DFT results

We ran r²SCAN+D3(BJ)-ATM on a sheet of Zr8N8Cl6IBr (remark: doubtful) and found that its ionization potential is 6.81 eV.
We ran DFT-LDA on the (10-10) surface of HgS (space group P63mc) (3.6 Å film) and found that its ionization potential is 5.03 eV. As measured, HgS (phase not stated) has an ionisation energy of 5.9 eV (photoelectric threshold).
We ran HSE06 hybrid DFT on a (11-20)-oriented surface of rhombohedral KO3Br (space group R3m, rhombohedral) (15.1 Å film) and found that its ionization potential is 7.36 eV.
When the (110) surface of CaC2-I (space group I4/mmm) (8.1 Å film) is calculated with LAK, the ionization potential is 5.23 eV.
When the (10-10) surface of wurtzite CdSe (space group P63mc) (3.8 Å film) is calculated with WC, the ionization potential is 5.64 eV. Measurements on CdSe (wurtzite, P63mc) find an ionisation energy of 6.62 eV (photothreshold).
When a nanosheet of triclinic NbSe2Br2 (space group P-1, triclinic) (1 layer) is calculated with PBE+D3(BJ), the ionization potential is 5.21 eV.
We ran DFT-LDA on a sheet of In2SbI (space group P63mc) (2 layers) (remark: doubtful) and found that its ionization potential is 4.65 eV.
We ran r2SCAN meta-GGA on a (1 0 0)-oriented surface of chalcostibite CuSbS2 (15.0 Å film) and found that its ionization potential is 5.10 eV. In the lab, CuSbS2 (Pnma) shows an ionisation energy of 4.98 eV (thermally treated, after in vacuo surface cleaning, residual Na and oxide, XPS).
We ran GGA-PBE on the (10-10) surface of hexagonal diamond Si (space group P63/mmc) (13.3 Å film, hydrogen-capped) and found that its ionization potential is 4.43 eV.
When a nanosheet of Si3H (with F for the outermost H) is calculated with HSE06 hybrid DFT, the ionization potential is 7.30 eV.
When a (1 0 0)-oriented surface of tetragonal Y2ScInN4 (space group I-4m2, tetragonal) (12.0 Å film) is calculated with PBE0+D3(BJ), the ionization potential is 4.52 eV.
When a (1 1 0)-oriented surface of orthorhombic HfSnS4 (space group Imma, orthorhombic) (5.1 Å film) is calculated with GGA-PBE, the ionization potential is 6.04 eV.